Simulation summary

Q: What does GGA-PBEsol give for niobium nitride (NbN) (space group P6_3mc) (remark: doubtful: it includes the strain energy of another functional's geometry)?
A: The E − E_rocksalt is 283.6 meV/atom.